Task: estimate the HSE result for the Ta_Hf–N_O complex in m-hafnium dioxide (charge +1, spin 1/2, on the O site with 3 Hf at a mean 2.08 Å, about C1 symmetry, nucleus: Hf with 6 O at 2.05 to 2.24 Å and 1 N at 2.16 Å, 2.16 Å from the atom with the most spin) (remark: hardly checked against measurements for such a metal; this charge is never the stable one; the isotropic part lacks core polarization).
Answer: isotropic ¹⁷⁷Hf hyperfine coupling a -19.4 MHz and axial ¹⁷⁷Hf hyperfine coupling b (A∥ = a + 2b) 1.24 MHz